First-principles data

[optB88-vdW//rev-vdW-DF2] reaction Pt(CH3)3(Cp)* → Pt(CH3)3* + (Cp)* on Si-terminated PtSi(011) (axes b < a < c) precovered with 17.7 Pt per nm², slab cell with a surface area of 1.58 nm² (remark: the same calculation in rev-vdW-DF2 missed its lab check on clean surfaces' barriers; the barrier may be far too high, as the path may not begin at the reactant's lowest pose; the surface itself rearranges; the clean surface's value is doubtful; it binds differently on the clean surface): ETS(covered) − ETS(clean), both relative to the gas phase = -1.37 eV
[DD-r2SCAN] rhombohedral perovskite LaAlO3, Fe at the Al position (Fe_Al), most stable geometry for each charge state (remark: rough, as the host's stress is far from linear; the supercell may bias an open shell's anisotropy; not checked against measurements): lowest principal value of the defect elastic dipole, q = -1, Fermi energy at the valence-band maximum (expansion positive) = 10.6 eV, middle of the three eigenvalues of the elastic dipole P, charge state q = -1, Fermi level pinned at the VBM, P > 0 for expansion = 14.9 eV, maximum principal elastic dipole, charge -1, EF − E_VBM = 0 (positive for expansion) = 17.3 eV
[PBEsol] phosphorus at the coincidence-lattice interface of iridium (111) with the (0001) face of β-phase Si3N4, solute coverage 1 atom per 1.60 nm², 25:3 coincidence cell, 30° rotation, Si3N4 strained 3.2% and 3.2% (remark: the same calculation in r2SCAN missed its lab check; an idealized interface, with no sites tried inside the Si3N4; the fracture surfaces are metastable; includes a transfer of charge that parted faces wouldn't have): Rice-Wang change in cleavage work per impurity atom (negative when embrittling), impurity left on the Si3N4 side of the cleaved interface = 1.01 eV
[rev-vdW-DF2] reaction Al(CH3CH(CH2)CH3)3(g) + Ru(EtCp)2(g) → RuAl(s) + 3 CH3C(CH2)CH3(g) + 14/3 CH3CCH(g) + 7/6 H2(g) (remark: this method missed its lab check, putting depositions too far uphill): ΔE_elec of reaction = 9.26 eV, thermodynamic driving force as ΔG of reaction at 200 °C, each gas at 1 bar = 2.83 eV, thermodynamic driving force as ΔG of reaction at 300 °C, each gas at 1 bar = 1.65 eV, thermodynamic driving force as ΔG of reaction at 400 °C, each gas at 1 bar = 0.48 eV